Calculated properties

| crystal | theory | remark | BDE_298 [kJ/mol] |
|---|---|---|---|
| gas-phase reaction TaCl5(NH3) → TaCl5 + NH3 | r2SCAN-D4//PBE0-D3(BJ) | not checked against measurements | 111.7 |